Calculated properties

Task: estimate the DFT (r2SCAN) result for an interstitial hydrogen atom complexed with gallium-site beryllium (H_i–Be_Ga) in beta-gallia (charge 0, at a 4-fold site of Ga, Cs symmetry, atom: the defect's H, with 1 O as neighbours).
Answer: d(H···O) to the closest acceptor that O–H points towards 2.25 Å, oxygen–oxygen distance from the donor to the closest acceptor that its O–H bond points towards 3.02 Å and O-H···O angle to the nearest acceptor that the O-H bond points toward 136 degrees